Computed values

TiSiO4 (Cmmm), +3% biaxial strain in the (001) plane, other dimensions held
functional: rigid-ion Morse (force field)
lowest zone-center optical phonon frequency (negative if imaginary): -78.26 cm⁻¹

Al2CTe (R3m)
functional: PET-OMat-S (machine-learned potential)
lowest zone-center optical phonon frequency (negative if imaginary): 106.0 cm⁻¹

Ti4AlC2As (P-6m2)
functional: MACE-MPA-0 (machine-learned potential)
lowest zone-center optical phonon frequency (negative if imaginary): 103.4 cm⁻¹

Sb2SeTe2, sheet, -3% biaxial strain in its plane
functional: PET-OMat-S (machine-learned potential)
lowest zone-center optical phonon frequency (negative if imaginary): 46.90 cm⁻¹

InGaAl2P4 (P-4m2)
functional: GFN1-xTB (tight binding)
lowest zone-center optical phonon frequency (negative if imaginary): 59.89 cm⁻¹

trigonal Se (P3221), -1.6% biaxial strain in the (10-10) plane
functional: PBEsol+D3(BJ)
lowest zone-center optical phonon frequency (negative if imaginary): 130.1 cm⁻¹

NaLiSbNbS6 (R3)
functional: MACE-MPA-0 (machine-learned potential)
lowest zone-center optical phonon frequency (negative if imaginary): 58.81 cm⁻¹

B1 gallium nitride, -4.5% biaxial strain in the (001) plane, other dimensions held
functional: GFN1-xTB (tight binding)
lowest zone-center optical phonon frequency (negative if imaginary): -95.89 cm⁻¹

MgScSe2I (I-4m2), +0.75% shear strain between [001] and [100]
functional: DFT-PBEsol
lowest zone-center optical phonon frequency (negative if imaginary): 34.52 cm⁻¹
mean electronic dielectric constant ε∞: 5.927
n∞ (orientational average): 2.434

Mo3S4Se2, sheet, -0.5% biaxial strain in its plane
functional: GFN1-xTB (tight binding)
lowest zone-center optical phonon frequency (negative if imaginary): 89.23 cm⁻¹

TiAl2 (Cmmm), +1.5% uniaxial strain along [001]
functional: DFT-PBE
lowest zone-center optical phonon frequency (negative if imaginary): 218.5 cm⁻¹

Sc2PbTiO6 (Pmn21)
functional: MACE-MPA-0 (machine-learned potential)
lowest zone-center optical phonon frequency (negative if imaginary): 65.84 cm⁻¹

TaN (P63mc)
functional: DFT-PBE
lowest zone-center optical phonon frequency (negative if imaginary): 82.13 cm⁻¹

LaSc4InN6 (C2/m)
functional: PET-OMAD-S (machine-learned potential)
lowest zone-center optical phonon frequency (negative if imaginary): 77.84 cm⁻¹

Ga6Se7 (P21/m)
functional: PET-OMAD-S (machine-learned potential)
remark: doubtful: it relaxed to a cell whose proportions differ from the given one's by over 8%
lowest zone-center optical phonon frequency (negative if imaginary): 20.29 cm⁻¹

ZnHgSeTe (R3m)
functional: PET-OMat-S (machine-learned potential)
lowest zone-center optical phonon frequency (negative if imaginary): 30.35 cm⁻¹

potassium indium diphosphate (KInP2O7) (C2)
functional: MACE-MPA-0 (machine-learned potential)
lowest zone-center optical phonon frequency (negative if imaginary): 33.55 cm⁻¹

cubic Laves phase yttrium dialuminide, at 2 GPa
functional: DFT (r2SCAN)
lowest zone-center optical phonon frequency (negative if imaginary): 170.4 cm⁻¹

MnCd2Zn3O6 (P3m1)
functional: PET-OMat-S (machine-learned potential)
lowest zone-center optical phonon frequency (negative if imaginary): 36.49 cm⁻¹

GaAlPSb (R3m)
functional: DFT-PBE
lowest zone-center optical phonon frequency (negative if imaginary): 70.27 cm⁻¹

YSc4N5 (I4/m), +1% biaxial strain in the (110) plane
functional: DFT-PBEsol
lowest zone-center optical phonon frequency (negative if imaginary): 182.8 cm⁻¹

InAlSb2 (P-4m2), +0.5% uniaxial strain along [100]
functional: PET-MAD-S 1.6 (machine-learned potential)
lowest zone-center optical phonon frequency (negative if imaginary): 48.93 cm⁻¹

NbW4 (C2/m)
functional: PET-OMat-S (machine-learned potential)
lowest zone-center optical phonon frequency (negative if imaginary): 127.6 cm⁻¹

indium monosulfide (InS) (Pnnm)
functional: MACE-MPA-0 (machine-learned potential)
remark: doubtful: it relaxed to a cell whose proportions differ from the given one's by over 8%
lowest zone-center optical phonon frequency (negative if imaginary): 41.30 cm⁻¹

WZ indium phosphide
functional: GFN1-xTB (tight binding)
lowest zone-center optical phonon frequency (negative if imaginary): 46.33 cm⁻¹

In3AlSe4 (I-42m)
functional: PET-OMat-S (machine-learned potential)
lowest zone-center optical phonon frequency (negative if imaginary): -35.15 cm⁻¹

alpha-potassium bifluoride (I4/mcm), +0.75% uniaxial strain along [100]
functional: DFT-PBE
lowest zone-center optical phonon frequency (negative if imaginary): 101.9 cm⁻¹
mean electronic dielectric constant ε∞: 1.872
n∞ (orientational average): 1.368
observed: unstrained KHF2 (I4/mcm): refractive index 1.354 (single crystal, at 589 nm, in the basal plane)

tin monoxide (SnO) (Pmn21), -3% biaxial strain in the (010) plane, other dimensions held
functional: r²SCAN+rVV10
lowest zone-center optical phonon frequency (negative if imaginary): 102.9 cm⁻¹

wurtzite AlN (P63mc), -0.8% biaxial strain in the (10-10) plane
functional: r²SCAN+D3(BJ)
lowest zone-center optical phonon frequency (negative if imaginary): 249.4 cm⁻¹
mean electronic dielectric constant ε∞: 4.170
observed: unstrained AlN (P63mc): electronic permittivity 4.6

LaAgGa3 (I-4m2)
functional: PET-MAD-S 1.6 (machine-learned potential)
lowest zone-center optical phonon frequency (negative if imaginary): 39.26 cm⁻¹

WMoSe2Te2 (P3m1), +0.75% biaxial strain in the (0001) plane
functional: r²SCAN+rVV10
lowest zone-center optical phonon frequency (negative if imaginary): 14.91 cm⁻¹

In2BiSe4 (P4/nnc)
functional: SevenNet-l3i5 (machine-learned potential)
lowest zone-center optical phonon frequency (negative if imaginary): 20.54 cm⁻¹